First-principles data

Formula; Symmetry; Case; Functional; Result; experiment
CsClO4; Pnma; no spin; r2SCAN; "density 3.32 g/cm³; cohesive energy 2.98 eV/atom"; CsClO4 (orthorhombic, Pnma): density = 3.327 g/cm³ (277 K)
monoclinic VLaS₄; P2₁/m, no. 11; -; r²SCAN+rVV10; "density 4.33 g/cm³; energy above competing phases 158 meV/atom; cohesive energy 5.04 eV/atom"; -
Tl4O(CO3); C2/m; -; r2SCAN; "density 7.32 g/cm³; energy above competing phases 46 meV/atom; cohesive energy 4.03 eV/atom"; -
monoclinic CuAgY₂O₄; C2/m, no. 12; -; r2SCAN; net magnetic moment 0.00 μB per atom; -
orthorhombic Ti₂ZrO₂; Cmmm, no. 65; (010) slab; r2SCAN; surface energy 1.67 J/m²; -
monoclinic Ni₂Co₃Fe₅; P2/m, no. 10; -; r2SCAN; "shear modulus 92 GPa; Young's modulus 239 GPa"; -
rhombohedral Al₃NiMn₄Ti₂; R-3m, no. 166; double counting: fixed, bands: r2scan, kelvin: 600; r²SCAN+DMFT at 600 K with a fixed double counting, paramagnetic; "paramagnet's gap by DMFT 0.0 eV; paramagnet's largest lasting local moment along one axis by DMFT 1.03 μB; largest instantaneous local moment along one axis by DMFT 2.10 μB"; -
rhombohedral La₃O₄; R-3m, no. 166; -; r2SCAN; "density 6.76 g/cm³; energy above competing phases 80 meV/atom; cohesive energy 6.74 eV/atom; states at Fermi level 0.33 per eV per atom"; -
monoclinic Ta₃AlN₆; P2₁/c, no. 14; -; r2SCAN; net magnetic moment 0.00 μB per atom; -
tetragonal InAuSe₂; P4₂/m, no. 84; (100) slab; r2SCAN; surface energy 0.18 J/m²; -
Mo2CoNiPt3; Imm2; -; r2SCAN; formation energy -0.17 eV per atom; -
monoclinic Co₂NbAs₃; C2/m, no. 12; -; r²SCAN+rVV10; volume 15.0 Å³ per atom; -
triclinic Ca₅MgFe₄C₁₄O₄₀; P-1, no. 2; -; r²SCAN+U; "largest atomic moment 3.95 μB; magnetisation 0.00 T; lead of parallel spins over the best other order -13 meV per magnetic atom"; -
triclinic Ag₂CuO₄Se; P-1, no. 2; -; r²SCAN+rVV10; "density 6.32 g/cm³; energy above competing phases 48 meV/atom; cohesive energy 3.67 eV/atom"; -
hexagonal GaMn₆Ge; P-6m2, no. 187; -; r2SCAN; net magnetic moment 0.72 μB per atom; -
tetragonal Mn₂Cr₂Mo; I4/mmm, no. 139; (105) slab; r²SCAN+rVV10; surface energy 2.49 J/m²; -
monoclinic PbBa₄C₃; C2/m, no. 12; -; r2SCAN; net magnetic moment 0.00 μB per atom; -
orthorhombic Sc₄B₃Bi; Cmmm, no. 65; -; r2SCAN; "density 4.92 g/cm³; energy above competing phases 380 meV/atom; cohesive energy 5.00 eV/atom; states at Fermi level 0.51 per eV per atom"; -
Cs2TlGaO4; I-4; -; HSE06; calculated band gap 2.94 eV; -
orthorhombic lithium thiogallate; Pca2₁, no. 29; (010) slab; r2SCAN; ionization potential 6.61 eV; -
Ni3IrO5; Pm; -; r²SCAN+U; "density 8.53 g/cm³; energy above competing phases 49 meV/atom; states at Fermi level 0.17 per eV per atom"; -
triclinic Cu₃BaPSe₅; P1, no. 1; -; r2SCAN; "density 5.16 g/cm³; energy above competing phases 52 meV/atom; cohesive energy 3.62 eV/atom; states at Fermi level 0.26 per eV per atom"; -
tetragonal alumina; I4/m, no. 87; -; r2SCAN; formation energy -3.13 eV per atom; Al2O3 (α, R-3c): formation enthalpy = -1675.7 kJ/mol
triclinic Cu₃Si₃B₂; P1, no. 1; -; r2SCAN; "density 4.82 g/cm³; energy above competing phases 104 meV/atom; cohesive energy 4.71 eV/atom; states at Fermi level 0.18 per eV per atom"; -